r²SCAN on HSE06 geometries gives Li on Ga's site next to Sc on Ga's site in wurtzite GaN [P63mc] (charge -1, spin 1/2, about C1 symmetry) a net spin on all the Ga atoms of -0.02 electrons, a net spin on all the Li atoms of 0.02 electrons, a net spin on all the N atoms of 1.00 electrons and a net spin on all the Sc atoms of 0.00 electrons.
DD-PBE0 on HSE06 geometries predicts that Mg on Zn's site next to W on In's site in InGaZnO4 [P2/m] (Ga and Zn ordered in rows, charge +2, spin 1/2, on the In site with 6 O at a mean 2.19 Å, about C1 symmetry) (remark: sensitive to the k-mesh) has a net spin on all the Ga atoms of 0.01 electrons, a net spin on all the In atoms of 0.03 electrons, a net spin on all the Mg atoms of 0.00 electrons, a net spin on all the O atoms of 0.19 electrons, a net spin on all the W atoms of 0.76 electrons and a net spin on all the Zn atoms of 0.00 electrons.